Computed values

Compound, Symmetry, Case, Functional, Volume [Å³/atom]
CsRbAl2BrCl5, Imm2, -, PBE+D3, 30.2
ZrTi2Si2Ge, Cmmm, +1.5% uniaxial strain along [100], DFT-PBE, 16.4